Computed values

HSE06 predicts that interstitial H near the GeO2/Ge(110) interface (5.6 Å into the amorphous GeO2 from interface 2, bonded to 1 O at charge +1, bonded to 1 O at charge -1) (remark: one site in one model; one charge is only metastable; its rebonding leaves an atom further out short of a bond; the H stays a proton, with its electrons on the stack's own atoms; this method missed its lab check) has a thermodynamic charge-state transition energy (+1/0) from the top of the germanium valence band of 0.81 eV, a trap depth below the Ge conduction band, +1/0 transition of -0.15 eV, an ε(+1/0) − E_VBM, a-GeO2 of 4.12 eV and a trap level (+1/0) below EC of a-GeO2 of 1.07 eV.